Computed values

vdW-DF3-opt2 run on tetragonal Li4Bi3 (space group I4/mmm, tetragonal) finished: calculated density = 6.50 g cm⁻³, energy above the lowest-energy combination of other phases = 39 meV per atom, D(EF) = 0.21 per eV per atom